Computed values

TiMgAc2O6 [R-3]
functional: r2SCAN meta-GGA
magnetic moment per atom: 0.00 μB per atom

TiY3O6 [P21/c]
functional: r²SCAN+U
volume: 12.9 A^3/atom